Calculated properties

Formula & Case & Functional & Remark & Molecular ΔE_ads (negative for binding) [eV] \\
\hline
amorphous SiO2 surface bearing 4.1 OH groups per nm² & MoCl5 adsorbed on a full inhibitor layer of dichlorodimethylsilane (bound by SiMe2Cl2 + H* → SiC2H6Cl* + HCl; 2.8 per nm²), less one molecule per cell,, 1.45 nm² surface unit cell & optB88-vdW//r2SCAN+rVV10 & not checked against measurements; one patch of a glass that a learned potential made; the slab has a lower form & -0.86 \\